We ran r2SCAN on wurtzite-derived Zn₂PN₃ and found that its crystallographic density Dx is 5.40 g/cc, its decomposition energy (negative if stable) is -202 meV per atom and its atomisation energy per atom is 4.00 eV atom⁻¹.
When PtAu₂Sn₄ (R-3m) is calculated with r2SCAN+rVV10, the crystallographic density Dx is 11.12 g/cc, the decomposition energy (negative if stable) is 57 meV per atom, the atomisation energy per atom is 4.16 eV atom⁻¹ and the density of states at the Fermi level is 0.40 per eV per atom.
We ran r2SCAN on aluminate sodalite Cd₄Al₆O₁₂Te and found that its crystallographic density Dx is 4.27 g/cc, its decomposition energy (negative if stable) is -15 meV per atom and its atomisation energy per atom is 5.25 eV atom⁻¹.
We ran r2SCAN+rVV10 on CaZrAs₂ (R-3m) and found that its crystallographic density Dx is 5.11 g/cc, its decomposition energy (negative if stable) is -95 meV per atom, its atomisation energy per atom is 5.00 eV atom⁻¹ and its density of states at the Fermi level is 0.12 per eV per atom.
We ran r2SCAN+U on Li₄Fe₃Ti₃Sn₂O₁₆ (Cm) and found that its crystallographic density Dx is 4.64 g/cc and its decomposition energy (negative if stable) is 32 meV per atom.
When CsZnP (P63/mmc) is calculated with r2SCAN+rVV10, the crystallographic density Dx is 4.57 g/cc, the decomposition energy (negative if stable) is -78 meV per atom and the atomisation energy per atom is 2.55 eV atom⁻¹.
We ran r2SCAN on In2SbTe (P4/mmm) and found that its crystallographic density Dx is 6.85 g/cc, its decomposition energy (negative if stable) is 113 meV per atom, its atomisation energy per atom is 2.65 eV atom⁻¹ and its density of states at the Fermi level is 0.32 per eV per atom.
We ran r2SCAN on tetragonal Pt₃Al (P4/mbm) and found that its crystallographic density Dx is 17.23 g/cc, its decomposition energy (negative if stable) is -36 meV per atom, its atomisation energy per atom is 5.89 eV atom⁻¹ and its density of states at the Fermi level is 0.51 per eV per atom. Experiment gives Pt3Al (phase not stated) a density of 17.453 g/cm³ (X-ray).
When TbMn6Sn4Ge2 (P6/mmm) is calculated with r2SCAN, the crystallographic density Dx is 7.90 g/cc, the decomposition energy (negative if stable) is 16 meV per atom and the density of states at the Fermi level is 0.53 per eV per atom.
When TiOF (titanium(III) oxyfluoride) (P4/mmm) is calculated with r2SCAN+D4, the crystallographic density Dx is 4.31 g/cc, the decomposition energy (negative if stable) is 3 meV per atom and the density of states at the Fermi level is 0.38 per eV per atom. When TiOF (rutile, P42/mnm) is measured, the density is 4.22 g/cm³ (X-ray density, X-ray cell).
We ran rev-vdW-DF2 on 1T-titanium diselenide and found that its crystallographic density Dx is 5.31 g/cc, its decomposition energy (negative if stable) is -32 meV per atom and its density of states at the Fermi level is 0.31 per eV per atom. As measured, it has a density of 5.26 g/cm³ (hexagonal).
When Ba₃Cu₄As₄ (C2/m) is calculated with r2SCAN, the crystallographic density Dx is 6.14 g/cc, the decomposition energy (negative if stable) is 21 meV per atom, the atomisation energy per atom is 3.77 eV atom⁻¹ and the density of states at the Fermi level is 0.16 per eV per atom.
We ran r2SCAN+rVV10 on MgMnGa₄Se₈ (P-4) and found that its crystallographic density Dx is 4.72 g/cc, its decomposition energy (negative if stable) is 0 meV per atom and its atomisation energy per atom is 3.63 eV atom⁻¹.
When Mg30FeVO32 (P4/mmm) is calculated with r2SCAN+U, the crystallographic density Dx is 3.74 g/cc and the decomposition energy (negative if stable) is 15 meV per atom.
We ran PBEsol on Nb₂RuB₂ (P4/mnc) and found that its crystallographic density Dx is 8.79 g/cc, its decomposition energy (negative if stable) is 31 meV per atom and its density of states at the Fermi level is 0.58 per eV per atom.
When KHgSb (P63/mmc) is calculated with r2SCAN+rVV10, the crystallographic density Dx is 5.99 g/cc, the decomposition energy (negative if stable) is -53 meV per atom, the atomisation energy per atom is 1.93 eV atom⁻¹ and the density of states at the Fermi level is 0.03 per eV per atom.
When Ti₅Si₃C (P6₃/mcm) is calculated with r2SCAN, the crystallographic density Dx is 4.50 g/cc, the decomposition energy (negative if stable) is -9 meV per atom, the atomisation energy per atom is 5.87 eV atom⁻¹ and the density of states at the Fermi level is 0.56 per eV per atom.
We ran r2SCAN on cubic Laves phase YCo₂ (Fd-3m) and found that its crystallographic density Dx is 7.44 g/cc, its decomposition energy (negative if stable) is 51 meV per atom, its atomisation energy per atom is 4.61 eV atom⁻¹ and its density of states at the Fermi level is 1.05 per eV per atom.
We ran r2SCAN+rVV10 on Sr₃InP₃ (Pnma) and found that its crystallographic density Dx is 4.08 g/cc, its decomposition energy (negative if stable) is -29 meV per atom and its atomisation energy per atom is 3.90 eV atom⁻¹. As measured, it has a density of 4.06 g/cm³ (orthorhombic, X-ray density).
We ran r2SCAN on AgAuO2 (P21/c) and found that its crystallographic density Dx is 9.67 g/cc, its decomposition energy (negative if stable) is -45 meV per atom and its atomisation energy per atom is 3.22 eV atom⁻¹.
We ran r2SCAN on Ca₄Al₆O₁₃ (tetracalcium trialuminate) (I-43m) and found that its crystallographic density Dx is 2.59 g/cc, its decomposition energy (negative if stable) is 38 meV per atom and its atomisation energy per atom is 6.19 eV atom⁻¹. In experiments on Ca4Al6O13 (I-43m), the density is 2.5 g/cm³ (sodalite type, single crystal, directly measured density).
We ran r2SCAN on Sr₂Si₅N₈ (Pmn2₁) and found that its crystallographic density Dx is 3.90 g/cc, its decomposition energy (negative if stable) is -48 meV per atom and its atomisation energy per atom is 5.74 eV atom⁻¹.
When chalcopyrite lithium aluminum telluride is calculated with r2SCAN, the crystallographic density Dx is 3.97 g/cc, the decomposition energy (negative if stable) is -57 meV per atom and the atomisation energy per atom is 3.28 eV atom⁻¹.
When La₄As₃S (Cmmm) is calculated with LDA, the crystallographic density Dx is 6.26 g/cc, the decomposition energy (negative if stable) is 2 meV per atom and the density of states at the Fermi level is 0.27 per eV per atom.